Computed values

1. IrRhZnSn (F-43m), (110) surface, 11.0 Å film: HSEsol (remark: doubtful: it includes the strain energy of another functional's geometry) surface energy γ 1.5 J/m²
2. BiRuAs (#14), (010) slab, d_slab = 9.7 Å: DFT (LDA) density of states within about 0.2 eV of the Fermi energy 0.490 states/eV per atom
3. GaCuPt2 (#139), (100) slab, d_slab = 7.9 Å: DFT-r2SCAN surface energy γ 1.8 J/m²
4. antifluorite Mg2Ge, germanium-site bromine, 1 out of 16: r²SCAN+D3(BJ) substitution energy E_sub 1.7 eV